Simulation summary

WPtNi(010) slab [No. 44], film 5.6 angstroms in thickness / GGA-PBEsol / average nearest-neighbor distance ⟨dNN⟩ 2.568 Å / separation of the film's two opposite outermost atomic planes 3.672 Å / minimum atomic pair distance r_min 2.563 Å
Al3Ga3As4P2 [No. 8] / GGA-PBEsol / E_form -0.40 eV atom⁻¹